DFT results

Task: estimate the r2SCAN result for Hf2ZrSe3Te3 (No. 157) (remark: doubtful: it includes the strain energy of another functional's geometry).
Answer: energy of mixing from ZrSeTe and HfSeTe in the P3m1 structure -0.053 meV/atom